Computed values

| compound | space group | method | crystallographic density Dx [g/cc] | energy relative to competing phases [meV atom⁻¹] |
|---|---|---|---|---|
| LaCo2F7 | #14 | r²SCAN+U | 5.34 | 81 |